Calculated properties

* the gas-phase protolysis MoCl4F + HF → MoCl3F2 + HCl: ωB97X-D3(BJ) length of the new molybdenum–fluorine bond in the first reaction product 1.80 angstrom, MBO of the newly formed Mo–F bond in product 1 0.99, partial atomic charge (Hirshfeld) on Mo in product 1 0.84 e, H-Cl distance (new bond, second product) 1.28 angstrom, Mayer bond order of the second product's new hydrogen–chlorine bond 0.99